First-principles data

Q: What does LDA give for a freestanding sheet of hafnium diselenide?
A: The hole mass (harmonic mean over directions) is 0.153 m_e.

Q: What does PBE give for tetragonal N1 Ta1 Ti1 in P4/nmm, tetragonal ((100) in-plane biaxial strain of +1%)?
A: The lattice constant c is 8.154 Å, the density is 10.42 g/cm³, the mean distance to the nearest neighbour is 2.224 Å, the shortest distance from Ti to its first shell of neighbours is 2.266 Å and the longest distance from Ti to its first shell of neighbours is 2.266 Å.